crystal & symmetry & theory & result \\
\hline
Sc4P3Bi & Pm-3m & SOGGA11 & bulk modulus K 85 GPa \\
In3GaSb4 & R-3m & MACE-MPA-0 (machine-learned potential) & softest optical mode frequency at q = 0 (negative if unstable) 41.04 cm^-1 \\